Crystal	Space group	Theory	Result
thallium rhenium fluoride Tl2ReF6	P-3m1	DFT (r2SCAN)	average Bader volume of Tl 26.9 Å^3; average Bader volume of Re 11.5 Å^3; average Bader volume of F 14.0 Å^3
Sr-Zr-Ti-Ir compound SrZrTiIr2	I-4m2	DFT (r2SCAN)	average Bader volume of Sr 18.4 Å^3; average Bader volume of Zr 15.2 Å^3; average Bader volume of Ti 11.9 Å^3; average Bader volume of Ir 31.4 Å^3
C17H15N3	P-1	r2SCAN+rVV10	average Bader volume of C 9.3 Å^3; average Bader volume of H 6.6 Å^3; average Bader volume of N 16.7 Å^3
C18H14O2	P-1	r2SCAN+rVV10	average Bader volume of C 10.2 Å^3; average Bader volume of H 6.1 Å^3; average Bader volume of O 16.7 Å^3
Mg-Rh-Au compound Mg8RhAu2	C2/m	DFT (r2SCAN)	average Bader volume of Mg 7.3 Å^3; average Bader volume of Rh 55.4 Å^3; average Bader volume of Au 47.4 Å^3
Ti3PSe3	I4_132	DFT (r2SCAN)	average Bader volume of Ti 9.9 Å^3; average Bader volume of P 21.6 Å^3; average Bader volume of Se 26.9 Å^3
Li4ZrS4	C2/m	DFT (r2SCAN)	average Bader volume of Li 3.8 Å^3; average Bader volume of Zr 12.4 Å^3; average Bader volume of S 34.5 Å^3
CaZrGeO5	P-1	DFT (r2SCAN)	average Bader volume of Ca 12.4 Å^3; average Bader volume of Zr 10.0 Å^3; average Bader volume of Ge 7.9 Å^3; average Bader volume of O 15.2 Å^3
mercury manganese gallium selenide HgMnGa4Se8	C2	r2SCAN+rVV10	average Bader volume of Hg 25.6 Å^3; average Bader volume of Mn 15.4 Å^3; average Bader volume of Ga 14.6 Å^3; average Bader volume of Se 31.5 Å^3
Zr2Rh3Ir3	Pmmm	DFT (r2SCAN)	average Bader volume of Zr 11.3 Å^3; average Bader volume of Rh 15.6 Å^3; average Bader volume of Ir 17.8 Å^3
cubic RbPbCl3	-	r2SCAN+rVV10	average Bader volume of Rb 35.2 Å^3; average Bader volume of Pb 22.6 Å^3; average Bader volume of Cl 38.3 Å^3
Nb-V-Mo compound Nb2V3Mo2	R-3m	DFT (r2SCAN)	average Bader volume of Nb 16.2 Å^3; average Bader volume of V 12.5 Å^3; average Bader volume of Mo 19.0 Å^3
AgGeNbO5	C2/c	DFT (r2SCAN)	average Bader volume of Ag 18.8 Å^3; average Bader volume of Ge 7.8 Å^3; average Bader volume of Nb 8.8 Å^3; average Bader volume of O 13.9 Å^3
KRuH2Cl8	P-1	r2SCAN+rVV10	average Bader volume of K 21.9 Å^3; average Bader volume of Ru 11.8 Å^3; average Bader volume of H 3.4 Å^3; average Bader volume of Cl 28.6 Å^3
La2NF	R-3m	DFT (r2SCAN)	average Bader volume of La 22.6 Å^3; average Bader volume of N 14.7 Å^3; average Bader volume of F 13.3 Å^3
CaSiP2	I-42d	DFT (r2SCAN)	average Bader volume of Ca 14.7 Å^3; average Bader volume of Si 8.5 Å^3; average Bader volume of P 31.7 Å^3